Computed values

r2SCAN on r2SCAN+rVV10 geometries gives a surface N atom (bonded to 2 Si, and to Si of the adsorbate; 0.2 Å below the adsorbate-free surface's top heavy atom) beside reacted SiH2Cl2 (split into ClH2Si (on N and Si) and Cl (on Si)) on bare β-Si3N4 (0001) surface (coverage 0.67 per nm²) (remark: the surface is metastable, as it has a lower form; other products may be lower) a Bader charge on N in the ground state of -2.30 e and a Bader charge on core-ionised N, counting the hole's positive charge of -1.73 e.